Calculated properties

PBE predicts that L10 TiGa (with the lattice vectors of TiAl) has a density of states within about 0.2 eV of the Fermi level of 0.749 states/eV per atom, a mean Fermi velocity of 4.076 10⁵ m/s and a largest spin moment on one atom of 0.000 μB.